Computed values

compound & space group & theory & remark & mixing energy relative to Ba2ScTiO6 and Sr2ScTiO6 in the Fm-3m structure [meV per atom] \\
\hline
cubic BaSrScTiO6 & #216 & LDA & doubtful: it includes the strain energy of another functional's geometry & 5.165 \\